* HfFeRhIn (F-43m), substitutional silicon impurity at the indium site, substitution level 1/8: r2SCAN substitutional energy -0.46 eV
* Mg2OsRuO8 (P2): vdW-DF2 (remark: doubtful: it includes the strain energy of another functional's geometry) MgRuO4–MgOsO4 mixing energy (P2/c endmembers as reference) -33.01 meV per atom
* RbLi2F3 (I4/mmm): PBEsol volume 12.1 Å³/atom
* Na5CuO2S (P4/mmm), Mn substituting for Cu, 1 in 4: optB88-vdW total magnetization of the cell 4 μB, maximum site-projected spin moment 3.876 μB
* (001) RhAsS surface (P2_13), thickness t = 5.8 Å: r2SCAN conduction band minimum below the vacuum level 4.67 eV
* (010) HfPtSi2 surface (Pmn2_1), thickness t = 5.7 Å: r2SCAN+rVV10 (remark: doubtful) density of states within about 0.2 eV of the Fermi energy 0.352 states/eV per atom
* ordered Ge0.875Si0.125 (Pm), neutral silicon-on-germanium antisite defect (site 6 of 7), 32-atom simulation cell, Si-rich chemical potentials: r2SCAN E_f 0.04 eV
* (010) TiCoNi4Al4 surface (Cm), thickness t = 4.1 Å: mBEEF (remark: doubtful: it includes the strain energy of another functional's geometry) surface energy σ 1.95 J m⁻²
* MgZr5In6 (P-1), neutral interstitial indium, 24-atom host supercell: SCAN+rVV10 density of states within about 0.4 eV of the Fermi energy 0.504 states/eV per atom
* Mg2Ni3In3 (P6_3/mcm), substitutional cadmium impurity at the indium site, substitution level 1/12: r2SCAN+SOC density of states within about 0.4 eV of the Fermi energy 0.398 states/eV per atom
* Nb3MoN4 (P-6m2), substitutional boron impurity at the nitrogen site (next to 6 Nb), substitution level 1/16: r2SCAN density of states within about 0.4 eV of the Fermi energy 0.339 states/eV per atom
* MoNiSi (Pnma), (100) surface, 11.9 Å film: PBEsol surface energy σ 3.20 J m⁻²
* InSiO3 (P-31m): MACE-MPA-0 (machine-learned potential) formation enthalpy -2.04 eV per atom
* (11-20) Ba2PtCuZn6 surface (R-3m), thickness t = 9.9 Å: HSE06 computed band gap E_g 0.00 eV
* Cu4NiSi2S7 (P1): PBEsol+DMFT max. long-lived d moment (PM state) 0.681 μB, largest instantaneous d-shell magnetic moment 1.062 μB
* Cs2TiSb2 (Ibam), neutral antimony vacancy, 30-atom host supercell: LDA total magnetization of the cell 2.999 μB, maximum site-projected spin moment 1.444 μB
* Ge2Si (C2): HSE06 computed maximum bandgap in the neighbourhood of the Fermi energy 1.301 eV, computed energy gap between occupied and unoccupied states 1.301 eV
* BaO2 (barium peroxide) (Pnma): PBEsol (remark: doubtful) formation enthalpy -1.97 eV per atom; vs measured: BaO2 (tetragonal, I4/mmm): formation enthalpy -630 kJ/mol (298 K)
* (010) LaBiO2Se surface (P2_1/m), thickness t = 6.1 Å: HSEsol+SOC computed band gap E_g 2.61 eV
* YAu, (100) film, about 11 Å thick, with Ag for the outermost Au: PBEsol vacuum work function 3.38 eV
* Pd4Ag3Cu (C2/m), substitutional gold impurity at the silver site (next to 4 Ag and 8 Pd), substitution level 1/12: PBEsol density of states within about 0.4 eV of the Fermi energy 0.656 states/eV per atom
* Mg3Ni2Ga (Fd-3m), neutral Ga vacancy, 24-atom cell: HSE06 density of states within about 0.4 eV of the Fermi energy 0.403 states/eV per atom
* CdI2 (cadmium iodide), two-dimensional crystal: r2SCAN unit cell dimension a 4.288 Å, distance between the outermost atomic planes 3.429 Å
* CaAg2 (Imma), substitutional hafnium impurity at the calcium site, substitution level 1/8: HSE06 (remark: doubtful) substitutional energy 2.19 eV